At the TASK level, monoclinic Ba2CPNIBr in Cm (1 + 1 superlattice) shows a calculated Eg of 3.9 eV. At the WC level, monoclinic Hf2SiGeO8 in P2/c (2 + 2 superlattice) shows a calculated Eg of 4.9 eV.